Simulation summary

cubic Y2O3 in Ia-3, neutral Y vacancy (site 2 of 2), 40-atom cell, O-rich by MACE-MPA-0 (machine-learned potential) → energy of formation 2.65 eV
triclinic PbSiGe2 in P1, triclinic, V_Ge^0 center (site 3 of 4), 32-atom cell, from the pure elements by GGA-PBE (remark: doubtful: it relaxed to a cell whose proportions differ from the given one's by over 8%) → energy of formation 1.23 eV
orthorhombic ordered PtGe0.25Si0.75 in Pmn21, orthorhombic, V_Pt^0 center (site 3 of 3), 32-atom cell, from the pure elements by GGA-PBEsol → energy of formation 1.64 eV
defect chalcopyrite HgGa2Se4 in I-4, neutral Hg-on-Ga antisite (site 1 of 2), 35-atom cell, from the pure elements by GGA-PBEsol → energy of formation 1.96 eV
Ga2AlAs3 in P3m1, neutral As vacancy (next to 1 Al and 3 Ga), 24-atom cell, from the pure elements by SevenNet-l3i5 (machine-learned potential) → energy of formation 2.89 eV
tetragonal NbZrCN in P4/mmm, tetragonal, V_N^0 center, 32-atom cell, from the pure elements by GGA-PBEsol → energy of formation 3.15 eV
rhombohedral Mn3MgLi2O8 in R-3m, rhombohedral, F_i^0 center, 28-atom cell, from the pure elements by GGA-PBE → energy of formation 0.52 eV
triclinic Ti2SnPb3O9 in P1, triclinic, V_Pb^0 center (3-fold site), 45-atom cell, from the pure elements by GGA-PBE (remark: doubtful: it includes the strain energy of another functional's geometry) → energy of formation 3.92 eV